DFT results

Q: What does HSE06 give for Sc3Pd2Ga3Si in P-62m?
A: The mean atomic volume is 17 Å³ per atom.

Q: What does PBEsol give for Ta2CrRu in P4/mmm?
A: The calculated E_g is 0.0 eV.

Q: What does optB86b-vdW give for Mo2Si in P-62m?
A: The mean atomic volume is 15 Å³ per atom.

Q: What does DD-RSH-CAM+SOC give for Hg6SeSTe4 in C2?
A: The calculated lowest direct band-gap energy E_dir is 1.478 eV.

Task: estimate the HSE06 result for InGaAlAs3 in P3m1.
Answer: calculated lowest direct band-gap energy E_dir 1.023 eV

Q: What does r²SCAN give for Ba3GeSe5 in I4/mcm?
A: The formation energy from the elements is -1.7 eV per atom.

Q: What does PET-OMAD-S (machine-learned potential) give for Hf2In2N in R-3m (under 4 GPa) (remark: without LO-TO splitting)?
A: The highest-frequency Γ mode without LO–TO splitting is 532 cm⁻¹.

Q: What does v2-sregTM give for Cd2Sc3InO8 in R-3m?
A: The calculated E_g is 2.6 eV.